Relaxed structures from a DFT study of Hf(cyclo[C(CH2)CHCHCHCH]) adsorbed on Hf/N-terminated HfN(100)

They can include metastable forms and reference structures, such as a clean host or a free molecule. Learned potentials proposed many of the starting structures, and made any amorphous part.

A slab (C6H6Hf41N40), relaxed in rev-vdW-DF2 with the first 40 atoms held:
93
Lattice="10.1277 0 0 0 10.1277 0 0 0 25" pbc="T T F"
N 0.01 0 6
Hf 5.074 0 6
N 3.048 1.013 6
Hf 8.112 1.013 6
Hf 1.023 2.026 6
N 6.087 2.026 6
Hf 4.061 3.038 6
N 9.125 3.038 6
N 2.035 4.051 6
Hf 7.099 4.051 6
Hf 0.01 5.064 6
N 5.074 5.064 6
Hf 3.048 6.077 6
N 8.112 6.077 6
N 1.023 7.089 6
Hf 6.087 7.089 6
N 4.061 8.102 6
Hf 9.125 8.102 6
Hf 2.035 9.115 6
N 7.099 9.115 6
Hf 0.01 0 8.265
N 5.074 0 8.265
Hf 3.048 1.013 8.265
N 8.112 1.013 8.265
N 1.023 2.026 8.265
Hf 6.087 2.026 8.265
N 4.061 3.038 8.265
Hf 9.125 3.038 8.265
Hf 2.035 4.051 8.265
N 7.099 4.051 8.265
N 0.01 5.064 8.265
Hf 5.074 5.064 8.265
N 3.048 6.077 8.265
Hf 8.112 6.077 8.265
Hf 1.023 7.089 8.265
N 6.087 7.089 8.265
Hf 4.061 8.102 8.265
N 9.125 8.102 8.265
N 2.035 9.115 8.265
Hf 7.099 9.115 8.265
Hf 5.078 0.016 10.518
Hf 8.106 1.04 10.527
Hf 1.011 2.031 10.526
Hf 4.089 3.046 10.528
Hf 10.121 5.058 10.52
Hf 3.062 6.073 10.523
Hf 6.09 7.069 10.518
Hf 9.124 8.094 10.521
Hf 2.032 9.116 10.523
N 0.002 0.002 10.553
N 3.047 1.019 10.552
N 6.09 2.026 10.573
N 9.122 3.044 10.573
Hf 7.098 4.049 10.611
N 2.04 4.052 10.559
N 5.078 5.06 10.574
N 8.107 6.069 10.578
N 1.026 7.083 10.553
N 4.067 8.11 10.554
N 7.099 9.117 10.554
Hf 3.035 1.01 12.697
Hf 2.04 4.056 12.705
Hf 1.035 7.099 12.705
Hf 4.053 8.116 12.7
Hf 7.102 9.115 12.695
Hf 0.016 10.115 12.705
N 8.126 0.982 12.796
Hf 6.068 1.995 12.841
N 4.03 3.028 12.796
Hf 9.181 3.024 12.81
N 7.1 4.051 12.798
N 0.054 5.08 12.787
Hf 5.036 5.106 12.81
Hf 8.141 6.127 12.786
N 6.071 7.135 12.787
N 2.037 9.12 12.849
N 5.069 10.118 12.819
N 1.035 2.027 12.864
N 3.043 6.088 12.864
N 9.13 8.112 12.862
Hf 7.084 4.013 14.935
H 6.538 0.89 15.311
H 4.91 1.708 15.315
C 6.001 1.85 15.399
C 6.396 2.629 16.579
H 8.575 2.075 16.788
H 4.652 4.043 16.805
C 7.791 2.819 16.905
C 5.717 3.86 16.915
C 7.946 4.137 17.414
C 6.685 4.77 17.42
H 8.877 4.584 17.754
H 6.489 5.782 17.765

A slab (C6H6Hf41N40), relaxed in rev-vdW-DF2 with the first 40 atoms held:
93
Lattice="10.1277 0 0 0 10.1277 0 0 0 25" pbc="T T F"
N 0.01 0 6
Hf 5.074 0 6
N 3.048 1.013 6
Hf 8.112 1.013 6
Hf 1.023 2.026 6
N 6.087 2.026 6
Hf 4.061 3.038 6
N 9.125 3.038 6
N 2.035 4.051 6
Hf 7.099 4.051 6
Hf 0.01 5.064 6
N 5.074 5.064 6
Hf 3.048 6.077 6
N 8.112 6.077 6
N 1.023 7.089 6
Hf 6.087 7.089 6
N 4.061 8.102 6
Hf 9.125 8.102 6
Hf 2.035 9.115 6
N 7.099 9.115 6
Hf 0.01 0 8.265
N 5.074 0 8.265
Hf 3.048 1.013 8.265
N 8.112 1.013 8.265
N 1.023 2.026 8.265
Hf 6.087 2.026 8.265
N 4.061 3.038 8.265
Hf 9.125 3.038 8.265
Hf 2.035 4.051 8.265
N 7.099 4.051 8.265
N 0.01 5.064 8.265
Hf 5.074 5.064 8.265
N 3.048 6.077 8.265
Hf 8.112 6.077 8.265
Hf 1.023 7.089 8.265
N 6.087 7.089 8.265
Hf 4.061 8.102 8.265
N 9.125 8.102 8.265
N 2.035 9.115 8.265
Hf 7.099 9.115 8.265
Hf 8.115 1.012 10.523
Hf 1.024 2.034 10.521
Hf 4.058 3.059 10.518
Hf 7.085 4.055 10.523
Hf 0.027 5.07 10.52
Hf 6.059 7.082 10.528
Hf 9.137 8.096 10.526
Hf 2.042 9.087 10.527
Hf 5.069 10.112 10.518
N 3.049 1.011 10.554
N 6.081 2.018 10.554
N 9.121 3.045 10.553
N 2.04 4.059 10.578
N 5.07 5.067 10.574
Hf 3.05 6.079 10.612
N 8.107 6.076 10.559
N 1.025 7.084 10.574
N 4.058 8.102 10.573
N 7.101 9.108 10.552
N 0.018 10.125 10.553
Hf 0.004 0.013 12.705
Hf 3.046 1.012 12.695
Hf 6.095 2.012 12.7
Hf 9.113 3.029 12.705
Hf 8.107 6.072 12.705
Hf 7.113 9.118 12.697
N 5.079 0.01 12.819
N 8.11 1.008 12.849
N 4.076 2.993 12.787
Hf 2.007 4.001 12.786
Hf 5.112 5.022 12.81
N 10.094 5.048 12.787
N 3.047 6.077 12.798
Hf 0.967 7.104 12.81
N 6.117 7.1 12.796
Hf 4.079 8.133 12.841
N 2.022 9.146 12.796
N 1.018 2.016 12.862
N 7.105 4.04 12.864
N 9.113 8.1 12.864
Hf 3.063 6.115 14.935
H 5.235 8.422 15.314
H 3.606 9.238 15.309
C 4.144 8.279 15.398
C 3.749 7.501 16.578
H 5.495 6.089 16.805
H 1.57 8.052 16.787
C 4.43 6.271 16.915
C 2.354 7.309 16.905
C 3.464 5.361 17.421
C 2.202 5.992 17.415
H 3.661 4.348 17.766
H 1.271 5.544 17.755
